Calculated properties

crystal & symmetry & case & functional & result \\
\hline
Mn2CuLiO4 & No. 2 & -2.4% biaxial strain in the (001) plane & GGA-PBE & calculated band gap 0.31 eV \\
Mn2Cd2SeTe3 & No. 8 & +3% biaxial strain in the (001) plane & GGA-PBEsol & magnetization M 1.25 μB/atom \\